Computed values

TaN (10-11) surface [P-62m], thickness t = 4.9 Å by SevenNet-0 (machine-learned potential) → surface energy 1.41 J/m²
TiZrO4 (100) surface [C2/m], thickness t = 15.2 Å by PET-OMAD-S (machine-learned potential) → surface energy 1.19 J/m²
ZrO2 (100) surface [P42/nmc], thickness t = 5.4 Å by RPBE (remark: doubtful: it includes the strain energy of another functional's geometry) → surface energy 1.44 J/m²; vs lab value: ZrO2 (tetragonal, P42/nmc): mean surface energy 0.9 J/m² (powder, nanostructure, surface enthalpy, nanocrystalline, area from XRD crystallite size, oxide melt solution calorimetry)
arsenopyrite (FeAsS), (010)-oriented surface, thickness t = 5.6 Å by PBE (remark: doubtful: it includes the strain energy of another functional's geometry) → surface energy 1.13 J/m²